With PBE, we obtain for MoRu₃ (P6̄m2, #187) (uniaxially strained by -1.5% along [112̄0]) a lattice constant c of 8.761 Å, a ρ_calc of 11.72 g/cm3, an average nearest-neighbor distance of 2.669 Å, a distance from molybdenum to the closest atom in its first coordination shell of 2.702 Å, a longest Mo–neighbour distance in the first coordination sphere of 2.745 Å and an average lateral strain of 0.433 %.